Simulation summary

compound & case & theory & remark & mean ΔE$_{B}$(W 4f) (initial state, relative to the electrode-interior mean) [eV] & minimum initial-state contribution to the W 4f binding-energy shift, measured from the mean line inside the electrode [eV] & W 4f ΔBE (initial state, max) vs. the electrode-interior average [eV] \\
\hline
monoclinic HfO2(010) between W(110) electrodes & model's 2 W atoms bonded to ten W, one Hf and one O in the electrode in a stack & PBEsol on r²SCAN geometries & atoms' shifts narrowly missed their lab check; one small model of the interface & 0.06 & -0.06 & 0.17 \\